r2SCAN+rVV10 gives Ca₂PbO₄ (#55) a magnetic moment of 0.00 μB/atom.
r2SCAN+rVV10 predicts that TlCu2Se2 (I4/mmm) has a bulk modulus of 47 GPa.